Task: estimate the MACE-MPA-0 (machine-learned potential) result for NbO2 (I41/a) (-0.75% biaxial strain in the (001) plane).
Answer: energy difference ΔE with respect to the unstrained lattice 1.156 meV/atom and mean in-plane normal stress in the tension-positive convention -1.991 GPa

Q: What does MACE-MPA-0 (machine-learned potential) give for RuRhCo8 (P3m1) (+1% uniaxial strain along [11-20])?
A: The energy difference ΔE with respect to the unstrained lattice is 1.014 meV/atom and the uniaxial tensile stress (negative in compression) is 2.736 GPa.

Q: What does MACE-MPA-0 (machine-learned potential) give for CuAu-ordered Ga2AsSb (P-4m2) (+2.4% biaxial strain in the (001) plane, other dimensions held)?
A: The energy difference ΔE with respect to the unstrained lattice is 10.14 meV/atom and the mean in-plane normal stress in the tension-positive convention is 2.412 GPa.

Q: What does MACE-MPA-0 (machine-learned potential) give for tetragonal Fe$_{2}$PdNi (P4/mmm, #123) (+1.5% biaxial strain in the (001) plane)?
A: The energy difference ΔE with respect to the unstrained lattice is 3.332 meV/atom and the mean in-plane normal stress in the tension-positive convention is 2.714 GPa.

Q: What does PBE give for monoclinic TaNbO$_{5}$ (P2/m, #10) (+2.25% biaxial strain in the (001) plane, other dimensions held)?
A: The energy difference ΔE with respect to the unstrained lattice is 2.259 meV/atom and the mean in-plane normal stress in the tension-positive convention is 1.127 GPa.

Task: estimate the CHGNet 0.3.0 (machine-learned potential) result for IrCoAl2 (P4/mmm) (+3.6% uniaxial strain along [001]).
Answer: energy difference ΔE with respect to the unstrained lattice 3.047 meV/atom and uniaxial tensile stress (negative in compression) 2.517 GPa

Q: What does PET-MAD-S 1.6 (machine-learned potential) give for monoclinic NaY$_{2}$ScS$_{4}$ (C2/m, #12) (+1.5% uniaxial strain along [010])?
A: The energy difference ΔE with respect to the unstrained lattice is 1.266 meV/atom and the uniaxial tensile stress (negative in compression) is 1.284 GPa.

Q: What does MACE-MPA-0 (machine-learned potential) give for rhombohedral ordered Sn$_{0.3}$Si$_{0.7}$ (R3m, #160) (-0.75% biaxial strain in the (0001) plane)?
A: The energy difference ΔE with respect to the unstrained lattice is 1.189 meV/atom and the mean in-plane normal stress in the tension-positive convention is -1.037 GPa.

Q: What does SevenNet-0+D3(BJ) (machine-learned potential) give for orthorhombic GaAl$_{3}$PSbAs$_{2}$ (Amm2, #38) (+3.6% biaxial strain in the (001) plane)?
A: The energy difference ΔE with respect to the unstrained lattice is 15.49 meV/atom and the mean in-plane normal stress in the tension-positive convention is 2.905 GPa.

Task: estimate the PET-OMAD-S (machine-learned potential) result for W2Si3C5 (I-4m2) (-3% biaxial strain in the (001) plane).
Answer: energy difference ΔE with respect to the unstrained lattice 20.35 meV/atom and mean in-plane normal stress in the tension-positive convention -10.12 GPa

Q: What does rigid-ion Morse (force field) give for BaSrZr2O6 (Pmm2) (-1.2% uniaxial strain along [001]) (remark: doubtful)?
A: The energy difference ΔE with respect to the unstrained lattice is 2.489 meV/atom and the uniaxial tensile stress (negative in compression) is -4.666 GPa.

Q: What does SevenNet-0 (machine-learned potential) give for monoclinic MgAl (P2/m, #10) (+0.5% uniaxial strain along [001])?
A: The energy difference ΔE with respect to the unstrained lattice is 0.034 meV/atom and the uniaxial tensile stress (negative in compression) is 0.108 GPa.